Computed values

According to DFT (PBEsol), MgBa2TeO6 [Fm-3m] (constrained to the MgPb2TeO6 lattice) has an average electron effective mass of 0.37 m0.
At the vdW-DF level, KLuS2 [R-3m] shows an average electron effective mass of 0.56 m0.
According to DFT-LDA, selenium [P3121] (+1.5% isotropic strain within the (0001) plane) has an average electron effective mass of 0.08 m0.
At the PBE+D3(BJ) level, magnesium orthosilicate [Fd-3m] shows an average electron effective mass of 0.37 m0.
At the DFT (PBE) level, YLuSi2O7 [C2] shows an average electron effective mass of 0.49 m0.
At the DFT (PBE) level, a sheet of Cu2WS2Se2 (+1.6% biaxial strain in its plane) (remark: doubtful: the differences between the cells may be largely numerical noise or rounding) shows an average electron effective mass of 1.15 m0.
According to DFT (PBE), KScSn2O6 [Amm2] has an average electron effective mass of 0.22 m0.
At the DFT (PBEsol) level, lanthanum disilicate [P21/m] ((001) in-plane biaxial strain of +1.5%, no out-of-plane cell relaxation) (remark: doubtful: two programs disagree under PBEsol) shows an average electron effective mass of 0.77 m0.